First-principles data

Calculations on a nearest-neighbor Al(Hf)–W(Hf) pair in monoclinic hafnium dioxide (charge -2, spin 3/2, about C1 symmetry, nucleus: W with 6 O at 2.02 to 2.23 Å, part of the defect and with the most spin) with DFT-HSE06 yield a net spin on the atom (in its Voronoi cell) of 2.273 electrons, a net s spin on the atom (in its PAW sphere) of 0.109 electrons, a net p spin on the atom (in its PAW sphere) of 0.005 electrons, a net d spin on the atom (in its PAW sphere) of 2.107 electrons and a net f spin on the atom (in its PAW sphere) of 0.002 electrons.
Calculations on a nearest-neighbor Cl(C)–N(C) pair in 4H-carborundum (4H polytype, charge -1, spin 1/2, on the hexagonal site of C and the hexagonal site of C, about C1 symmetry, nucleus: C with 4 Si at 1.83 to 1.89 Å, 1.83 Å from the atom with the most spin) with DD-PBE0 on HSE06 geometries yield a net spin on the atom (in its Voronoi cell) of 0.032 electrons.
Calculations on a nearest-neighbor Al(La)–F(O) pair in A-lanthanum(III) oxide (charge 0, spin 1/2, on the O site with 6 La at a mean 2.73 Å, about C1 symmetry, nucleus: F with 5 La at 2.56 to 2.91 Å and 1 O at 2.94 Å, part of the defect, 2.72 Å from the atom with the most spin) with PBEsol on HSE06 geometries (remark: the cell is far too small for this state) yield a net spin on the atom (in its Voronoi cell) of 0.002 electrons.
With DD-PBE0 on HSE06 geometries, we obtain for Mg on Ga's site next to O on P's site in zinc-blende GaP (F-43m) (charge -1, spin 1/2, about Cs symmetry, nucleus: P with 4 Ga at 2.35 to 2.37 Å, 2.36 Å from the atom with the most spin, mean of 2 alike) a net spin on the atom (in its Voronoi cell) of 0.066 electrons.
With DD-PBE0 on HSE06 geometries, we obtain for a nearest-neighbor Ti(Hf)–Y(Hf) pair in hafnon (hafnium orthosilicate) (charge 0, spin 1/2, about C1 symmetry, nucleus: Si with 4 O at 1.61 to 1.67 Å, 3.22 Å from the atom with the most spin) a net spin on the atom (in its Voronoi cell) of -0.003 electrons.
Calculations on a nearest-neighbor B(Al)–Zr(Al) pair in wurtzite aluminium nitride (P63mc) (charge 0, spin 1/2, about C1 symmetry, nucleus: Zr with 5 N at 2.08 to 2.77 Å, part of the defect and with the most spin) with PBEsol on HSE06 geometries yield a net spin on the atom (in its Voronoi cell) of 0.492 electrons.
Calculations on a nearest-neighbor Cl(O)–Nb(Zr) pair in monoclinic zirconium oxide (P21/c) (charge -1, spin 1/2, on the O site with 3 Zr at a mean 2.09 Å, about C1 symmetry, nucleus: Zr with 6 O at 2.03 to 2.26 Å and 1 Cl at 2.61 Å, 3.62 Å from the atom with the most spin) with DFT-HSE06 yield a net spin on the atom (in its Voronoi cell) of 0.002 electrons and a net s spin on the atom (in its PAW sphere) of 0.002 electrons.
Calculations on a Sr(Hf) center in hafnium zirconate (Pc) (polar orthorhombic phase, Hf and Zr in alternate (001) planes, charge -1, spin 1/2, about C1 symmetry, nucleus: Hf with 7 O at 2.03 to 2.26 Å, 2.08 Å from the atom with the most spin) with PBEsol on HSE06 geometries (remark: this charge is never the stable one) yield a net spin on the atom (in its Voronoi cell) of -0.009 electrons.
Calculations on N on O's site next to N on O's site in anatase TiO2 (I41/amd) (charge +1, spin 1/2, about Cs symmetry, nucleus: Ti with 5 O at 1.93 to 2.01 Å and 1 N at 2.05 Å, 2.05 Å from the atom with the most spin) with r2SCAN on HSE06 geometries (remark: this charge is never the stable one) yield a net spin on the atom (in its Voronoi cell) of 0.141 electrons.
With DD-PBE0 on HSE06 geometries, we obtain for a Tc(Si) center in beta-trisilicon tetranitride (charge +2, spin 1/2, about Cs symmetry, nucleus: Tc with 4 N at 1.82 to 1.85 Å, part of the defect and with the most spin) a net spin on the atom (in its Voronoi cell) of 0.686 electrons.
Calculations on a nearest-neighbor Au(Si)–Te(Si) pair in diamond cubic elemental silicon (charge +1, spin 1, about C3v symmetry, nucleus: Si with 4 Si at 2.35 to 2.36 Å, 5.92 Å from the atom with the most spin, mean of 6 alike) with r2SCAN on HSE06 geometries (remark: the ground state is unsure) yield a net spin on the atom (in its Voronoi cell) of 0.035 electrons.
Calculations on C on Al's site next to Ga on Al's site in α-Al2O3 (R-3c) (charge 0, spin 1/2, about C1 symmetry, nucleus: Ga with 6 O at 1.79 to 2.23 Å, part of the defect, 3.18 Å from the atom with the most spin) with PBEsol on HSE06 geometries (remark: this charge is never the stable one) yield a net spin on the atom (in its Voronoi cell) of 0.013 electrons.
With DFT-HSE06, we obtain for vanadium (V, which isn't a vacancy) on Si's site in zinc-blende SiGe (F-43m) (an ordered alloy, charge -1, spin 1, about Td symmetry, nucleus: V with 4 Ge at 2.47 Å, part of the defect and with the most spin) a net spin on the atom (in its Voronoi cell) of 2.306 electrons, a net s spin on the atom (in its PAW sphere) of 0.025 electrons and a net d spin on the atom (in its PAW sphere) of 2.089 electrons.
With PBEsol on HSE06 geometries, we obtain for a Co(Y) center in cubic yttrium(III) oxide (charge -2, spin 1, on the Y site with 6 O at a mean 2.28 Å, about C1 symmetry, nucleus: Y with 6 O at 2.23 to 2.36 Å, 3.27 Å from the atom with the most spin) a net spin on the atom (in its Voronoi cell) of -0.022 electrons.